Within r²SCAN+rVV10, tetragonal (P42/nmc) Hf0.5Zr0.5O2 with Al on 3.12% of the cation sites and H on 1.56% of the anion sites (stress-free, one quasi-random Zr16Hf15AlO63H cell) is found to have a mass per unit volume of 8.109 g cm⁻³. Ta48Al12N40 with an amorphous structure (generated by melt quenching) was studied in PBEsol (remark: a learned potential made the glass), where its gravimetric density equals 12.1 g cm⁻³. Within PBEsol, Ru36Ta54N10 with an amorphous structure (generated by melt quenching) (remark: a learned potential made the glass) is found to have a gravimetric density of 14.8 g cm⁻³. Ta48C12N40 with an amorphous structure (generated by melt quenching) was studied in PBEsol (remark: some light atoms bonded to each other; a learned potential made the glass), where its gravimetric density equals 12.6 g cm⁻³. Within rev-vdW-DF2, solid Ga2(CH2SiMe3)4(OSiMe3)2 (CH2SiMe3 has SMILES C[Si](C)(C)[CH2-]) (molecular crystal, space group P-1, Z = 2 in the primitive cell, hypothetical structure based on the In analogue) is found to have a volumetric mass density of 1.192 g cm⁻³. polar orthorhombic (Pca21) ZrO2 with Al on 6.25% of the cation sites and compensating vacancies on 1.56% of the O sites, with the dopants filling adjacent cation planes in turn, normal to the polar phase's c axis (stress-free, Zr30Al2O63 cell) was studied in r²SCAN+rVV10, where its mass per unit volume equals 5.856 g cm⁻³ and its effective polar optical phonon frequency equals 299 cm^-1. Within PBEsol, randomly placed Ti atoms on Mo sites in Mo in Im-3m (6.0 per 100 lattice sites) is found to have a mass per unit volume of 10.2 g cm⁻³ and a ΔV/V0 vs. the defect-free crystal with equal site count (uncertainty ≥ 0.5 percentage points) of -0.1 %. Ti60N15O25 with an amorphous structure (generated by melt quenching) was studied in PBEsol (remark: a learned potential made the glass), where its gravimetric density equals 4.79 g cm⁻³.